{"formula": "gaseous ZnEt(NHMe)⁺", "case": "doublet, cation of: ethyl(methylamido)zinc", "xc": "ωB97X-D3(BJ)", "Zn-C distance (center to ligand) [Å]": 1.929, "Zn-N distance [Å]": 1.972, "C-Zn-N angle [degrees]": 179}
{"formula": "gaseous ZnMeCl⁻", "case": "doublet, anion of: chloro(methyl)zinc", "xc": "ωB97X-D3(BJ)", "Zn-C distance [Å]": 2.036, "Zn-Cl distance [Å]": 2.317, "C-Zn-Cl angle [degrees]": 117}
{"formula": "transition state for the gas-phase silylation reaction Zn(CH3)2 + SiH4 → Zn(SiH3)(CH3) + CH4", "case": "reaction path with 2S+1 = 1", "xc": "ωB97X-D3(BJ)", "Zn-C distance (breaking bond) [Å]": 2.14, "Zn-C Mayer bond order (breaking bond)": 0.63, "H-Si distance (breaking bond) [Å]": 1.91, "H-Si Mayer bond order (breaking bond)": 0.36, "Zn-Si distance (forming bond) [Å]": 2.61, "Zn-Si Mayer bond order (forming bond)": 0.46}
{"formula": "gaseous ZnEt(NMe2)", "case": "name: (dimethylamido)(ethyl)zinc", "xc": "ωB97X-D3(BJ)", "Zn-C distance (center to ligand) [Å]": 1.940, "Zn-N distance [Å]": 1.817, "C-Zn-N angle [degrees]": 180}
{"formula": "gaseous ZnEt2(py)", "case": "name: diethyl(pyridine)zinc", "xc": "ωB97X-D3(BJ)", "Zn-C distance (center to ligand) [Å]": 1.984, "Zn-N distance [Å]": 2.289, "C-Zn-C angle [degrees]": 158, "C-Zn-N angle [degrees]": 101}
{"formula": "the reactant complex of the gas-phase ligand exchange Pt(CH2CHCH2)2 + Zn(C2H5)2 → Pt(CH2CHCH2)(C2H5) + Zn(CH2CHCH2)(C2H5)", "case": "singlet", "xc": "ωB97X-D3(BJ)", "Zn-C distance (bond that the reaction forms) [Å]": 3.19, "Zn-C Mayer bond order (bond that the reaction forms)": 0.03}
{"formula": "gaseous [ZnMe(NMe2)]2", "xc": "PBE0-D3(BJ)", "Zn-C distance (centre to ligand) [Å]": 1.946, "Zn-N distance (centre to ligand) [Å]": 2.033, "intrinsic atomic orbital charge on the central Zn [e]": 1.28, "Bader charge on the central Zn [e]": 0.98, "distance between the two central atoms [Å]": 2.879}
{"formula": "transition state for the gas-phase protolysis reaction Zn(CH3)2 + N2H4 → Zn(NH2NH)(CH3) + CH4", "case": "reaction path with 2S+1 = 1", "xc": "ωB97X-D3(BJ)", "Zn-C distance (breaking bond) [Å]": 2.24, "Zn-C Mayer bond order (breaking bond)": 0.48, "H-N distance (breaking bond) [Å]": 1.32, "H-N Mayer bond order (breaking bond)": 0.36, "Zn-N distance (forming bond) [Å]": 2.02, "Zn-N Mayer bond order (forming bond)": 0.54}
{"formula": "gaseous ZnMe(acac)", "case": "acac: acetylacetonato", "xc": "PBE0-D3(BJ)", "Zn-C distance (centre to ligand) [Å]": 1.929, "Zn-O distance (centre to ligand) [Å]": 1.946, "intrinsic atomic orbital charge on the central Zn [e]": 1.35, "Bader charge on the central Zn [e]": 1.08}
{"formula": "gaseous ZnMe(NEt2)⁻", "case": "doublet, anion of: (diethylamido)(methyl)zinc", "xc": "ωB97X-D3(BJ)", "remark": "the ion is at best metastable", "Zn-C distance (center to ligand) [Å]": 2.036, "Zn-N distance [Å]": 1.949, "C-Zn-N angle [degrees]": 119}
{"formula": "gaseous Zn(CH2SiMe3)Cl⁻", "case": "doublet, anion of: chloro(trimethylsilylmethyl)zinc", "xc": "ωB97X-D3(BJ)", "Zn-C distance (center to ligand) [Å]": 2.048, "Zn-Cl distance [Å]": 2.317, "C-Zn-Cl angle [degrees]": 119}
{"formula": "saddle point for the gas-phase Zn(CH3)2 + Si2H6 → ZnH(CH3) + CH3SiH2SiH3 ligand-exchange reaction", "case": "reaction path with 2S+1 = 1", "xc": "ωB97X-D3(BJ)", "Zn-C distance (breaking bond) [Å]": 2.20, "Zn-C Mayer bond order (breaking bond)": 0.44, "Si-H distance (breaking bond) [Å]": 1.68, "Si-H Mayer bond order (breaking bond)": 0.47, "Zn-H distance (forming bond) [Å]": 1.70, "Zn-H Mayer bond order (forming bond)": 0.45}